the reaction N2* → 2 N* on Al-terminated Ni2Al3(10-11) by RPBE//rev-vdW-DF2 -> activation barrier relative to the adsorbed reactant 1.08 eV, Ea,app (from the gas-phase reactant) 0.67 eV
adsorbed SiH3SiH2 on Me-amd-precovered (2.4 nm⁻²) Ru(10-15), 1.69 nm² cell, Me-amd: N,N'-dimethylacetamidinate by RPBE//rev-vdW-DF2 (remark: the same calculation in rev-vdW-DF2 missed its lab check on clean surfaces; an adsorbate has partly split; an adsorbed state may be short-lived; the clean surface was searched harder than the layer; the clean surface's cell may differ in width) -> change in E_ads with respect to the pristine surface (positive = less strongly bound) 1.59 eV
an N dangling bond (backed by two Si and one Ga) near the interface of Si3N4 on the polar faces of Al0.25Ga0.75N, 1.1 Å into the amorphous Si3N4 from interface 1, the metal face, (0001), of Al0.25Ga0.75N against Si3N4, total charge 0, reaction: N• + H2 → N-H + H by RPBE (remark: one path at one site in one model; not checked against measurements) -> reaction energy referenced to isolated reactants, with the products fully separated 0.86 eV
a-In–Ga–Zn–O with cation ratio In:Ga:Zn = 1:1:4, O atom (bonded to 1 In and 3 Zn; 3.95 Å from the defect) at interstitial H (charge +1; as a hydroxyl; nearest metals Zn at 2.3 Å, Ga at 2.6 Å, Ga at 2.7 Å, In at 2.9 Å and Zn at 2.9 Å) by LAK on r2SCAN geometries (remark: such values missed their lab check; a learned potential made the glass) -> ¹⁷O C_Q 2.55 MHz
Mo((CH3)3CN)2(N(CH3)2)2 adsorbed on Mo(110) precovered with 9.1 CO per nm², 1.75 nm² cell by rev-vdW-DF2 -> net Bader charge of the adsorbate 0.48 e, ΔWF on adsorption -1.39 eV, highest-frequency harmonic mode of the adsorbate 3073 cm-1
thermal ALD of Ni on Ni(111) using nickelocene followed by N2H4, doses: 10 Pa for 2 s then 100 Pa for 10 s, with 5 s purges by a mean-field microkinetic model on rev-vdW-DF2 (worse than guessing on published processes) (remark: this model missed its lab check; the model has no sink for the precursor's carbon, so any that stays limits growth; no sign that the precursor is stable; saturation is unsure, as dense layers rebuild the surface; rests on which adsorbates are assumed to crowd each other; the precursor may go on decomposing, so the real window may end far lower; the film may be impure) -> atomic layer deposition window, upper temperature (scanned 50–400 °C) 400 °C
Ta2C [P-3m1], Ge migration by the vacancy mechanism, on Ta's site, paired with a vacancy of Ta, rich limits set by the pure elements or spontaneous vacancies, ignoring other compounds by optB86b-vdW on r2SCAN geometries (remark: the same calculation in r2SCAN missed its lab check; diffusion in real samples may be far faster) -> activation energy of diffusion with equilibrium vacancies, Ta-rich 8.24 eV, activation energy of diffusion with equilibrium vacancies, C-rich 7.25 eV
AuAl2 [Fm-3m], V on Au's site, rich limits set by the pure elements or spontaneous vacancies, ignoring other compounds by RPBE on r2SCAN geometries (remark: not checked against measurements) -> solution energy of V under Au-rich conditions, relative to bulk V 3.12 eV, solution energy of V under Al-rich conditions, relative to bulk V 1.86 eV